According to GGA-PBE, the (001) surface of Ti3Nb2N5 (Immm) (15.2 Å film) has a mean density of states in a window of roughly ±0.2 eV centred on EF of 0.478 states/eV per atom.
At the SevenNet-0 (machine-learned potential) level, ZrTiNO (R3m, No. 160) shows a formation energy of -2.03 eV/atom.
According to LDA, CoNiIrSi6 (Imm2) (remark: doubtful: it includes the strain energy of another functional's geometry) has an energy relative to the composition-weighted average of CoNi₂Si₆ and CoIr₂Si₆ in their Immm forms of -7.667 meV atom⁻¹.
At the GGA-PBEsol level, a (110) slab of WGeSi (I4mm, No. 107) (6.9 Å thick) shows an average nearest-neighbor distance of 2.544 Å, a film thickness (nucleus to nucleus) of 5.008 Å and a shortest nearest-neighbor distance of 2.487 Å.
At the GGA-PBE level, a (010) slab of Hg₂ZnTe₃ (Imm2, No. 44) (6.9 Å thick) shows an E_vac − E_VBM of 5.05 eV.
At the GGA-PBEsol level, the (001) surface of CrB-type VB (Cmcm) (5.9 Å film) shows a work function Φ of 4.09 eV.
At the SCAN level, Al4AsSb3 (R3m) shows a computed min. direct gap of 0.726 eV.
As measured, Al0.5In0.5N (alloy, wurtzite, P63mc) has an optical gap of 2.56 eV (film, sputtered on sapphire, degenerate n-type 10^20-10^21 cm-3, Burstein-Moss shifted). At the HSE06@PBE level, the (100) surface of InAlN2 (Pna21) (14.4 Å film) shows a computed VBM–CBM gap of 2.01 eV.